formula; system; functional; remark; result
Si(GeH3)3-H + CH3CO3H reaction in water (Si-H bond oxidation, SiGe cluster model); one-step oxidation pathway at c_etchant = 1 M, model with 3 additional explicit H₂O; ωB97M-V/SMD//B3LYP-D4; this method missed its lab check; "ΔE_elec of the reactant complex vs. separated reactants -33.4 kJ/mol; E_elec(PC) rel. to isolated reactants -450.4 kJ/mol"
Sn–O bond cleavage in Sn(OH)3-OSn(OH)2CH3 (tin-oxo photoresist cluster model) by H3PO4 in aqueous solution; extra explicit waters: 3, etchant: 1 M, path: new group binds to the metal first; ωB97M-V/SMD//B3LYP-D4; "this method missed its lab check; includes the metal's uptake of water; the metal may hold too few waters; forms with a further bridge, which can be much lower, were left out"; "ΔE_elec of the reactant complex vs. separated reactants -123.9 kJ/mol; ΔE‡_el (separated reactants → TS1, Sn-O bond formation) -119.8 kJ/mol; ΔEel of the intermediate vs. separated reactants (scissile bond intact, new non-aqua ligand on the metal) -176.2 kJ/mol; E_elec(PC) rel. to isolated reactants -127.6 kJ/mol"
aqueous-phase scission of the indium–oxygen bond in In(OH)F(H2O)-OIn(OH)2(H2O) (a molecular model for In2O3) by H3PO4; extra explicit waters: 3, etchant: 1 M, path: new group binds to the metal first; ωB97M-V/SMD//B3LYP-D4; "this method missed its lab check; includes the metal's uptake of water; the metal may hold too few waters; forms with a further bridge, which can be much lower, were left out"; "ΔE_elec of the reactant complex vs. separated reactants -169.4 kJ/mol; ΔE‡_el (separated reactants → TS1, In-O bond formation) -163.2 kJ/mol; ΔEel of the intermediate vs. separated reactants (scissile bond intact, new non-aqua ligand on the metal) -214.5 kJ/mol; electronic energy of the indium–oxygen bond cleavage transition state (TS2) referenced to the infinitely separated reactants -167.3 kJ/mol; E_elec(PC) rel. to isolated reactants -168.1 kJ/mol"
reaction of the silicon oxynitride model cluster Si(OSiH3)2(OH)-NHSiH3 with HF in water to break the Si–N bond; 3 additional explicit H₂O, etchant at 1 mol L⁻¹, associative reaction path; ωB97M-V/SMD//B3LYP-D4; this method missed its lab check; "ΔE_elec of the reactant complex vs. separated reactants -28.5 kJ/mol; electronic energy of the first transition state (Si–F bond formation with hydrogen transfer) with respect to the isolated reactants -11.0 kJ/mol; relative electronic energy of the first intermediate (adduct, separated reactants = 0) -33.0 kJ/mol; electronic energy of the hydrogen-transfer transition state (TS2) referenced to the infinitely separated reactants -27.5 kJ/mol; ΔEel(separated reactants → adduct IM2) -78.8 kJ/mol; electronic energy of TS3 (Si-N bond cleavage) relative to the separated reactants -62.6 kJ/mol"